- reaction MoI* + H* → Mo* + HI* on Mo/N-terminated β-Mo2N(001): rev-vdW-DF2 (remark: this method missed its lab check; only an estimate, as no saddle converged) ΔE‡ from the separately adsorbed reactants 2.30 eV